Simulation summary

[a mean-field microkinetic model on rev-vdW-DF2 (worse than guessing on published processes)] Co deposition on the (0001) face of Co via thermal ALD half-cycles of Co(acac)2 and O2, doses: 10 Pa for 2 s then 100 Pa for 10 s, with 5 s purges, acac: acetylacetonate (remark: this model missed its lab check; the growth of metal is probably false, as such processes give oxides; may miss an oxide, with no Hubbard U; the model has no sink for the precursor's carbon, so any that stays limits growth; saturation is unsure, as dense layers rebuild the surface; self-limited growth): net growth per cycle (GPC) of Co at 300 °C = 2.5 atoms/nm², net growth per cycle (GPC) of Co at 400 °C = 2.7 atoms/nm²